formula	space group	method	remark	E<sub>mix</sub> (ref. LaNb<sub>2</sub>Ru<sub>3</sub> and LaTa<sub>2</sub>Ru<sub>3</sub>, both P4/mmm) [meV atom⁻¹]
ordered LaTa<sub>0.5</sub>Nb<sub>1.5</sub>Ru<sub>3</sub>	I4mm	PET-OMat-S (machine-learned potential)	doubtful: the cell and its end members may not have kept one structure	0.765
La2Ta3NbRu6	I4mm	HSE03	doubtful: the cell and its end members may not have kept one structure	-2.721